* (100)-oriented orthorhombic ordered Cd0.5Zn0.5O surface in #33, 11.8 Å slab: MACE-MPA-0 (machine-learned potential) surface energy γ 0.71 J/m²
* trigonal Hg3Zn3S2Se4 in #156, neutral Hg-on-Zn antisite defect (HgZn) (site 3 of 3), pure-element reservoirs, 48-atom supercell: r²SCAN formation energy E_f 1.30 eV